1. fergusonite YNbO4 (C2/c): hybrid DFT (HSE06) (remark: doubtful: it includes the strain energy of another functional's geometry) energy relative to the I41/a structure -4.64 meV/atom